{"formula": "Re3Hf gate on ZrO2", "xc": "r²SCAN", "remark": "a learned potential made the glass", "work function of the parted electrode [eV]": 3.81, "unrelaxed work of separation [J/m²]": 3.51}